First-principles data

1. gaseous MoOF⁺, triplet, cation of: fluorooxomolybdenum: ωB97X-D3(BJ) harmonic frequency 1 of 3 (lowest to highest) 193 cm⁻¹, harmonic frequency 2 of 3 (lowest to highest) 741 cm⁻¹, harmonic frequency 3 of 3 (lowest to highest) 1171 cm⁻¹
2. oxidation by aqueous H2O2 of the Si–H bond in SiGe modeled as a Si(GeH3)(OH)2–H cluster, 3 additional explicit water molecules, 1 M etchant, stepwise oxidation: LC-ωPBE-D3(BJ)/SMD//B3LYP-D4 (remark: this method missed its lab check) Gibbs free energy barrier at 25 °C (largest rise from the reactants or any preceding minimum) 142.4 kJ mol⁻¹, log₁₀(k_TST/s⁻¹) per bond (25 °C, [etchant] = 1 M) -12.2
3. gas-phase dissociative ionization e⁻ + MgH(vinyl) → MgH⁺ + C2H3 + 2 e⁻: r2SCAN-D4//ωB97X-D3(BJ) (remark: not checked against measurements) 0 K thermochemical limit for the reaction 9.85 eV
4. amorphous 2:2:1 indium-gallium-zinc oxide, O atom (neighbours Ga at 1.95 Å (which has 6 O), In at 2.12 Å (5 O), Zn at 2.18 Å (5 O), In at 2.27 Å (5 O); 2.4 Å from the defect) at interstitial H (charge -1; as H on metal; nearest metals Zn at 1.8 Å, In at 1.8 Å, Ga at 2.5 Å, Ga at 3.1 Å and In at 3.2 Å): HSE06 ΔSCF on r2SCAN geometries (remark: not checked against measurements; a learned potential made the glass; usually not the lowest form at this charge; without the cell's charged background, about 0.2 eV higher per unit of positive charge) O 1s binding energy relative to the average for oxygen in the defect-free film -0.58 eV
5. a-SiO2 with OH coverage of 4.1 nm⁻², C atom (in C5H9N2, which has no bond to the surface; bonded to 3 H and N; one of 2 alike) of reacted 1,3-dimethylimidazol-2-ylidene (turned into C5H9N2 (with H from the slab, with no bond to the surface)), adsorbed at an areal density of 0.69/nm²: HSE06 ΔSCF on r2SCAN+rVV10 geometries (remark: not checked against measurements; one small patch, and a learned potential made the glass; the surface is metastable, as it has a lower form; other products may be lower) core-level C 1s binding-energy shift (relative to C bonded to 3 H and N in gaseous IMe) 0.48 eV
6. silver [Fm-3m, no. 225], free-standing (100) nanofilm (thickness 0.41 nm), d = 2 ML, current parallel to [011], T = 300 K: PBEsol on rescaled r2SCAN geometries (remark: not checked against measurements) G_ball/W 5.42 G₀/nm, Sharvin conductance per unit area 1.04 ×10¹⁵ S/m², ballistic conductance per unit area normalised by its bulk value 1.12, (σ/τ)/(σ/τ)_bulk at equal constant τ 1.10
7. 4H-silicon carbide, interstitial hydrogen complexed with a silicon vacancy, 4H polytype, charge -2, spin 1/2, on the quasi-cubic site of Si, about C1 symmetry, nucleus: C with 3 Si at 1.83 to 1.84 Å, with the most spin: PBEsol on HSE06 geometries carbon-13 contact hyperfine coupling 76.5 MHz, ¹³C anisotropic hyperfine parameter b (A∥ = a + 2b) 46.7 MHz, site spin magnetisation (Voronoi-cell integration) 0.529 electrons
8. amorphous ternary oxide containing gallium and zinc in a mole ratio of 5 to 1, Zn atom (neighbours O at 2.01, 2.01 and 2.15 Å; H at 1.68 Å; nearest metal Ga at 3.06 Å; 1.68 Å from the defect) at interstitial H (charge -1; as H on metal; nearest metals Zn at 1.7 Å, Ga at 1.7 Å, Zn at 3.1 Å, Ga at 3.2 Å and Zn at 3.2 Å): LAK ΔSCF on r2SCAN geometries (remark: not checked against measurements; a learned potential made the glass; usually not the lowest form at this charge; includes a lasting rearrangement of the glass; without the cell's charged background, about 0.2 eV higher per unit of positive charge) Zn 2p binding energy relative to the average for zinc in the defect-free film 0.63 eV